Q: What does LAK + Boltzmann transport with a constant relaxation time give for D019 Cd3Mg (r2SCAN structure) (remark: the same calculation in r2SCAN missed its lab check on Hall coefficients for a constant mean free path)?
A: The ordinary RH (B ∥ a, B → 0, 295 K) is 1.79 ×10⁻¹⁰ m³/C, the 295 K low-field ordinary Hall coefficient (B along c, electrons negative, holes positive) is -0.381 ×10⁻¹⁰ m³/C and the 295 K ordinary Hall coeff. (low field, avg. over directions, − for electrons, + for holes) is 1.06 ×10⁻¹⁰ m³/C.

Task: estimate the a collision-limit estimate on r²SCAN-D4//PBE0-D3(BJ) result for the gas-phase reaction In(SiMe3)3 → In(SiMe3)2 + SiMe3 (remark: not checked against measurements).
Answer: log₁₀ of the upper-bound high-pressure-limit rate coefficient in s⁻¹ at 200 °C -5.8, log₁₀ of the upper-bound high-pressure-limit rate coefficient in s⁻¹ at 300 °C -1.3 and log₁₀ of the upper-bound high-pressure-limit rate coefficient in s⁻¹ at 400 °C 1.8

Q: What does RPBE//r²SCAN+rVV10 give for the reaction SiH3* + H* → SiH2* + H2(g) (elimination from an adsorbed fragment; the group's H leaves with the other site's H, and its Si atom bonds to that site) at an atom of a step's edge and the lower terrace's nearest (C-SiH3 and Si-H) on otherwise H-covered 4H-SiC(0001) with bilayer steps (2.62 nm² cell) (remark: not checked against measurements)?
A: The reaction energy to the separated products is 0.42 eV, the reaction energy with products still adsorbed is 0.43 eV and the E_des of the gaseous product is -0.01 eV.

Q: What does r²SCAN give for W at the Σ11 (332)[1-10] symmetric tilt grain boundary in bcc Mo (most stable site, one solute atom per 0.93 nm²)?
A: The d_min(W-Mo) at the W solute is 2.72 Å, the net atomic charge of the W solute (Bader) is -0.17 e and the atomic volume of the W solute (Voronoi) is 15.8 Å3.

Task: estimate the r²SCAN result for an O atom (bonded to 2 In and 2 Zn; 2.74 Å from the defect) at an O vacancy holding two H (charge +2; as one H on metal and a hydroxyl; the missing O was bonded to 2 In and 2 Zn; nearest metals Zn at 1.9 Å, In at 2.2 Å, In at 2.2 Å, Zn at 2.6 Å and Zn at 3.5 Å) in amorphous multicomponent oxide with In, Ga and Zn cations in a mole ratio of 2:1:1 (remark: such values missed their lab check; a learned potential made the glass).
Answer: ¹⁷O quadrupole coupling constant (C_Q) 2.09 MHz and ηQ 0.74

Task: estimate the r²SCAN result for an O atom (neighbours Ga at 1.85 Å (which has 3 O), Ga at 1.88 Å (4 O), Zn at 1.92 Å (3 O); 2.8 Å from the defect) at an O vacancy (charge 0; the missing O was bonded to 2 Ga and 2 Zn; nearest metals Zn at 1.7 Å, Ga at 1.8 Å, Ga at 1.8 Å, Zn at 2.6 Å and Zn at 3.1 Å) in amorphous gallium zinc oxide with an atomic Ga:Zn ratio of 1:1 (remark: not checked against measurements; a learned potential made the glass; with the core hole its sign may differ).
Answer: O 1s XPS binding energy shift (initial-state approximation) referenced to the mean of all O sites in the defect-free film 0.73 eV and initial-state O 1s core-level shift (CLS) from the same atom's binding energy in the pristine structure 0.35 eV

Q: What does HSE06 on r²SCAN+rVV10 geometries give for Mg/Zr co-substituted wurtzite AlN with cation-site fractions of 25% Mg and 25% Zr (stress-free, one quasi-random Al24Mg12Zr12N48 cell, uniform polarization reversal through the layered hexagonal structure)?
A: The calculated band gap Eg (at the transition state) is 2.02 eV.

Q: What does LAK ΔSCF on r²SCAN geometries give for an O atom (of a hydroxyl; neighbours Ga at 1.92 Å (which has 5 O), Zn at 2.07 Å (5 O); H at 0.971 Å; 0.97 Å from the defect) at interstitial H (charge -1; as a hydroxyl; nearest metals Ga at 2.4 Å, Zn at 2.5 Å, Zn at 2.5 Å, In at 2.6 Å and Ga at 2.8 Å) in amorphous In-Ga-Zn oxide (In:Ga:Zn = 1:2:1) (remark: a learned potential made the glass; metals trap two of the electrons, and in HSE06 such forms are almost never as stable as charge +1; without the cell's charged background, about 0.2 eV higher per unit of positive charge)?
A: The O 1s chemical shift in binding energy, referenced to the average of all O sites in the defect-free film is 1.44 eV.

Q: What does RPBE//rev-vdW-DF2 give for OSiO* -> SiO* + O* on γ-TiAl(110) with Al termination?
A: The forward activation barrier from the adsorbed reactant is 0.30 eV.

Task: estimate the HSE06-D3(BJ)//r²SCAN+rVV10 with a CCSD(T) cluster correction result for the reaction Cl* + H* → HCl(g) (recombinative desorption) at the two atoms of one dimer (Si-Cl and Si-H) on otherwise H-covered Si(001)-2×1, calculated in a cell of four dimers (1.18 nm² cell) (remark: r2SCAN+rVV10 missed its lab check on barriers; no saddle was found).
Answer: forward reaction barrier, Ea,fwd 2.99 eV

Q: What does r²SCAN+rVV10 give for EtOH adsorbed on fluorinated wurtzite ZnO(10-10), with 11.9 F per nm² (coverage 0.75 per nm², intact) (remark: not checked against measurements; the surface is metastable, as it has a lower form)?
A: The adsorption energy E_ads (negative = exothermic) is -1.13 eV.

Q: What does r²SCAN+rVV10 give for one NH3 molecule in amorphous porous organosilicate (SiCOH) with a 2:3 molar ratio of methyl groups to silicon (Si27C18O45H54 structural model) (at one cell's bottleneck, centred 1.75 Å from the nearest atom of the undisturbed glass, closest contact H to H 2.25 Å, at the transition state) (remark: the glass is a bond-switching model; one of the path's saddles is unconfirmed, so the barrier may be too low)?
A: The harmonic wavenumber ν̃ of the highest-frequency guest mode in a rigid glass matrix is 3570 cm-1, the ω_harm of the guest (2nd highest mode, fixed host) is 3560 cm-1, the harmonic vibrational frequency of the guest's 3rd highest mode with the glass atoms frozen is 3440 cm-1, the 4th highest harmonic frequency of the guest (host atoms fixed) is 1650 cm-1, the 5th highest harmonic frequency of the guest (host atoms fixed) is 1640 cm-1 and the 6th highest harmonic frequency of the guest (host atoms fixed) is 1050 cm-1.